DFT (PBEsol) run on Cd6MgZnS6Se2 (space group Fmm2), (010) in-plane biaxial strain of +3.6% finished: mean electron effective mass = 0.11 electron masses
r2SCAN+D3(BJ) run on Sr3Sb2O4Te2 (space group R-3m) finished: mean electron effective mass = 0.47 electron masses
DFT (r2SCAN) run on delafossite LaCuO2, (11-20) in-plane biaxial strain of -3% finished: mean electron effective mass = 0.65 electron masses
rVV10 run on C5H8O3 (space group C2/c) finished: mean electron effective mass = 3.19 electron masses
DFT (r2SCAN) run on pyrite PtN2 finished: mean electron effective mass = 0.57 electron masses
PBEsol+D3 run on C4H5IN2O (space group P-1), external pressure of 8 GPa (remark: doubtful) finished: mean electron effective mass = 1.74 electron masses
vdW-DF2 run on LaSiO (space group R-3m) finished: mean electron effective mass = 0.17 electron masses
DFT (LDA) run on Mo4SeTe7 (space group P3m1), (0001) in-plane biaxial strain of -2.4% finished: mean electron effective mass = 0.41 electron masses
r2SCAN+D3(BJ)-ATM run on Al4B2N4AsP (space group Cm), on the lattice of Ga4B2N4AsP finished: mean electron effective mass = 0.33 electron masses
hybrid DFT (HSE06) run on RuAuF6 (space group R-3m) (remark: doubtful) finished: mean electron effective mass = 3.05 electron masses
GFN1-xTB (tight binding) run on ZrS3 (space group P21/m), -2.25% uniaxial strain along [001], other dimensions held (remark: doubtful: it relaxed to a cell whose proportions differ from the given one's by over 8%) finished: mean electron effective mass = 1.20 electron masses
DFT (r2SCAN) run on ZnGaAlS4 (space group I-4), external pressure of 2 GPa (remark: doubtful) finished: mean electron effective mass = 0.45 electron masses
DFT (PBEsol) run on RbGeBiI6 (space group P312) finished: mean electron effective mass = 0.51 electron masses
TASK run on C5H8NO3PS (space group P21/c), external pressure of 3 GPa (remark: doubtful) finished: mean electron effective mass = 7.13 electron masses
rVV10 run on C4H20Al4Cl2P2O6 (space group P-1) (remark: doubtful: the cell isn't fully relaxed) finished: mean electron effective mass = 1.33 electron masses
hybrid DFT (HSE06) run on Ho2CN2O2 (space group P-3m1), external pressure of 5 GPa finished: mean electron effective mass = 0.68 electron masses
DFT (LDA) run on BAlN2 (space group Pca21), (001) in-plane biaxial strain of -1.5% finished: mean electron effective mass = 0.53 electron masses
HSE06+D3 run on CH7P7O4 (space group Pc), -1% biaxial strain in the (100) plane finished: mean electron effective mass = 2.59 electron masses
DFT (PBEsol) run on CdSnBr6 (space group P-3) finished: mean electron effective mass = 0.67 electron masses
MVS run on NaCaYF6 (space group P3) finished: mean electron effective mass = 0.62 electron masses
TASK run on wurtz-stannite AgCd2GaS4 finished: mean electron effective mass = 0.22 electron masses
DFT (r2SCAN) run on Mg2HgZnS4 (space group P3m1) finished: mean electron effective mass = 0.22 electron masses
DFT (r2SCAN) run on Ba2Pd2TeSeO12 (space group C2), at the lattice parameters of Ca2Pd2TeSeO12 finished: mean electron effective mass = 1.50 electron masses
DFT (PBEsol) run on Al7P2AsSb4 (space group R3m) (remark: doubtful: the gap is so narrow that the bands may be inverted) finished: mean electron effective mass = 0.13 electron masses